Calculated properties

[SOGGA] Au4Eu2GaIn2Zn (space group #21): ΔEf = -0.5 eV atom⁻¹
[optB86b-vdW] PdAuAgIn (space group I-4m2) (remark: doubtful: it includes the strain energy of another functional's geometry): ΔEf = -0.3 eV atom⁻¹
[r2SCAN] Al3GaP2Sb2 (space group #115): ΔEf = -0.4 eV atom⁻¹
[PET-MAD-S 1.6 (machine-learned potential)] NaMg2AlSe4 (space group I-42m): ΔEf = -1.3 eV atom⁻¹
[PBEsol] LiYSe2 (space group P4/mmm): ΔEf = -1.6 eV atom⁻¹
[MACE-MPA-0+D3(BJ) (machine-learned potential)] Rb2K2Sr3CaSb4 (space group Fmm2): ΔEf = -0.8 eV atom⁻¹
[PBEsol] NO2SrV (space group #99): ΔEf = -2.2 eV atom⁻¹
[r2SCAN+SOC] Ag2MgSr3 (space group #123): ΔEf = -0.2 eV atom⁻¹
[PET-OMAD-S (machine-learned potential)] Cd3Hg3S3Se2Te (space group #8): ΔEf = -0.4 eV atom⁻¹
[PBEsol] Au2CaHf (space group #123): ΔEf = -0.6 eV atom⁻¹
[PET-OMat-S (machine-learned potential)] Ag4AuIn3 (space group #187): ΔEf = 0.0 eV atom⁻¹
[PET-OMAD-S (machine-learned potential)] LaYPS (space group R3m): ΔEf = -1.9 eV atom⁻¹
[optB88-vdW] Cd5MgSe4Te2 (space group #157) (remark: doubtful: it includes the strain energy of another functional's geometry): ΔEf = -0.6 eV atom⁻¹
[TM] AsBeK2PRb2 (space group #160): ΔEf = -0.4 eV atom⁻¹
[r2SCAN] Pt4Ta3 (space group #139): ΔEf = -0.7 eV atom⁻¹
[LDA] HfNi5 (space group #216): ΔEf = -0.4 eV atom⁻¹
[SCAN+rVV10] NbNi6Ga (space group P-6m2) (remark: doubtful: it includes the strain energy of another functional's geometry): ΔEf = -0.2 eV atom⁻¹
[r2SCAN] NTaZr (space group #129): ΔEf = -0.8 eV atom⁻¹
[PBEsol] NiRu5 (space group #123): ΔEf = 0.1 eV atom⁻¹
[LDA] Ga2LaNi4Zr (space group #187): ΔEf = -0.6 eV atom⁻¹
[PET-OMat-S (machine-learned potential)] GeSe6TiZr (space group #146) (remark: doubtful: it includes the strain energy of another functional's geometry): ΔEf = -0.8 eV atom⁻¹
[PBEsol] As4BGaIn2 (space group #25): ΔEf = 0.0 eV atom⁻¹
[PET-OMat-S (machine-learned potential)] Cl4Na2Yb (space group #139): ΔEf = -1.8 eV atom⁻¹
[r2SCAN+D3(BJ)] Al2GaN5Sc2 (space group #160): ΔEf = -1.5 eV atom⁻¹